Calculated properties

Task: estimate the PBEsol result for a (100) slab of Ge2NiRuTi2 in Pmn21 (3.8 Å slab).
Answer: surface energy γ 2.04 J/m²

Q: What does HSE06 give for a (11-20) slab of Cu6InSn in P-6m2 (10.9 Å slab) (remark: doubtful: it includes the strain energy of another functional's geometry)?
A: The surface energy γ is 1.13 J/m².

Q: What does vdW-DF-C09 give for a (100) slab of IrNi in I41/amd (3.6 Å slab) (remark: doubtful: it includes the strain energy of another functional's geometry)?
A: The surface energy γ is 3.46 J/m².

Task: estimate the MS-B86bl result for a (100) slab of BaO3Sn2 in Imma (9.2 Å slab) (remark: doubtful: it includes the strain energy of another functional's geometry).
Answer: surface energy γ 0.59 J/m²